DFT results

[r2SCAN] Ga₆Au₄K(103) in I4/mmm, #139: work function = 3.53 eV
[Boltzmann equation in r2SCAN+U] WCu₂PbO₆ in Pbca, #61, temperature: 300: mean width of the phonons, as a share of their frequency, in r2SCAN+U at 300 K = 3.8 %, share of the lattice thermal conductivity that is tunnelling between modes in r2SCAN+U at 300 K = 48 %
[r2SCAN+rVV10] AgTe₂(10-10) in P-3m1, #164: surface energy = 0.40 J/m2
[r2SCAN] PtLiSb in P6₃/mmc, #194: magnetic moment = 0.00 μB/atom
[r2SCAN] C14 Be₂V in P6₃/mmc, #194: bulk modulus = 155 GPa
[r2SCAN] Be₅ZnTe₆ in P3m1, #156: calculated band gap = 2.20 eV
[r2SCAN] Rh₃LaO₆ in Cmcm, #63: density = 6.74 g/cm³, energy above competing phases = 20 meV/atom, cohesive energy = 5.35 eV/atom
[HSE06] Cd3Zn5Br16 in P21/m: calculated band gap = 4.17 eV
[r2SCAN] ordered Sn₀.₅Ge₀.₅Te(010) in Cm, #8: surface energy = 0.29 J/m2
[PBEsol] Rh₂Mg₂B in I4/mmm, #139: volume = 13.8 Å³/atom
[r2SCAN] LiUCo2B8 in Pmc21, (110) surface: work function = 3.85 eV
[Boltzmann transport at a constant relaxation time (r2SCAN's bands fitted to HSE06's, with spin-orbit coupling)] KSbSe₂ in C2/c, #15, temperature: 600, bands: hse06, doping: 21: Seebeck coefficient with 10²¹ holes per cm³ at 600 K from the bands alone = 115 μV/K, conductivity mass with 10²¹ holes per cm³ at 600 K = 2.10 mₑ, complexity factor with 10²¹ holes per cm³ at 600 K = 1.0, peak power factor with holes at 600 K for 10 fs = 17.7 μW/(cm K²), peak power factor with holes at 600 K for 10 fs along the best axis = 44.0 μW/(cm K²), ratio of the best axis's peak power factor with holes at 600 K to the worst axis's at that doping = 9.7
[r2SCAN+rVV10] W2TeS3 in Cm: density = 8.13 g/cm³, cohesive energy = 5.43 eV/atom
[r2SCAN+rVV10] MgZr5Sb2 in P-4m2: density = 6.88 g/cm³, energy above competing phases = 145 meV/atom, cohesive energy = 5.10 eV/atom, states at Fermi level = 0.71 per eV per atom
[r2SCAN+rVV10] Sc2Sb in P4/nmm (remark: the magnetic order is undecided): magnetic moment = 0.13 μB/atom
[r2SCAN+U] AlTiO3 in C2: bulk modulus = 222 GPa
[r2SCAN] MgLi₂SiTe₄ in I-4, #82: magnetic moment = 0.00 μB/atom
[r2SCAN] ZnNb₃Ti in P4mm, #99: largest atomic moment = 0.57 μB, magnetisation = 0.00 T, size of the spin polarisation at Fermi level = 0.00 %, lead of parallel spins over the best other order = -10.9 meV per magnetic atom
[r2SCAN] TcMgC₂ in P6₃/mmc, #194: calculated band gap = 0.00 eV
[r2SCAN+U] VMgO₃ in Pnma, #62: shear modulus = 115 GPa, Young's modulus = 290 GPa
[PBEsol] Ir₃Si₅ in P-4n2, #118: density = 10.48 g/cm³, energy above competing phases = 424 meV/atom, states at Fermi level = 0.52 per eV per atom [experiment: Ir3Si5 (monoclinic, P21/c): density = 10.17 g/cm³]
[r2SCAN, for the best-conducting or the mean polarisation] Cu5Te4 in P3m1, wavelength: 633, thickness: 10 (remark: above a zero of ε1 at 1.44 eV that is too damped to count): energy of the lowest plasmon for the best-conducting or the mean polarisation = 15.34 eV
[HSE06] NbTlO₂F₂ in Pc, #7: calculated least direct gap = 4.16 eV
[DD-r2SCANH] MgNiF6 in R-3: calculated band gap = 6.39 eV
[HSE06] Be₃SeS₂ in Cc, #9: calculated band gap = 3.75 eV
[r2SCAN+rVV10] K₈CsBr(114) in I4/mmm, #139: surface energy = 0.16 J/m2
[r2SCAN] Sr₂OBr₂ in Ibam, #72: bulk modulus = 35 GPa
[r2SCAN] AlW₃ in Fm-3m, #225: bulk modulus = 259 GPa
[r2SCAN] RhLi₂ in P6₃/mmc, #194: calculated band gap = 0.00 eV
[r2SCAN+U] MnV2O6 in Pbcn: shear modulus = 62 GPa, Young's modulus = 160 GPa
[r2SCAN] NiZr₂P₂ in P6₃/mmc, #194: density = 6.27 g/cm³, cohesive energy = 5.98 eV/atom, states at Fermi level = 0.153 per eV per atom
[phonons alone in r2SCAN, at 300 K] Tm2Re3Os in P63/mmc: mean free path of electrons at 300 K in r2SCAN = 2.4 nm